| compound | symmetry | method | remark | ΔHf [eV atom⁻¹] |
|---|---|---|---|---|
| Co10CrW | Cm, no. 8 | SevenNet-0 (machine-learned potential) | - | 0.00 |
| Al4CoGe2Sc2 | I4/mmm, no. 139 | MS-B86bl | doubtful: it includes the strain energy of another functional's geometry | -0.60 |
| LaNbO4 (lanthanum niobate) | P2/c, no. 13 | r2SCAN meta-GGA | - | -3.42 |
| CdSTe3Zn3 | Amm2, no. 38 | DFT-LDA | - | -0.36 |
| Al3Ca2Pt | R-3m, no. 166 | HSE06 hybrid DFT | - | -0.66 |
| Al2GaIr6Zn3 | Cmmm, no. 65 | DFT-LDA | doubtful: it includes the strain energy of another functional's geometry | -0.52 |
| CV3Zr3 | Fd-3m, no. 227 | GGA-PBEsol | - | -0.23 |
| Ca4PS2Cl | I4/mmm | r2SCAN meta-GGA | - | -2.19 |